Si2H6S (space group I41md, No. 109) by r2SCAN+D4 => magnetic moment 0.0 μB/atom
Ba2MgB6O12 (space group R-3, No. 148) by r²SCAN => density 3.84 g/cm³, energy above competing phases -4 meV/atom, cohesive energy 6.53 eV/atom
VCl4 (space group P-43m, No. 215) by r2SCAN+rVV10 => volume 28 Å³/atom
LiNiO2 (space group I41/amd, No. 141) by r2SCAN+U => largest altermagnetic splitting 0.20 eV, mean altermagnetic splitting 0.039 eV, lead of the best altermagnetic order over the best other 5.1 meV per magnetic atom
CsPbVS4 (space group I222) by GGA-PBE => density 3.28 g/cm³, energy above competing phases 5 meV/atom, cohesive energy 3.92 eV/atom
AgAu(CN)4 (space group P2/c, No. 13) by r²SCAN => density 3.46 g/cm³, energy above competing phases 586 meV/atom, cohesive energy 5.03 eV/atom
NaFe4S4 (space group Cmmm, No. 65) by r2SCAN+rVV10 => density 3.87 g/cm³, energy above competing phases 48 meV/atom, cohesive energy 4.29 eV/atom
KRaBi (space group F-43m, No. 216) by HSE => calculated least direct gap 1.43 eV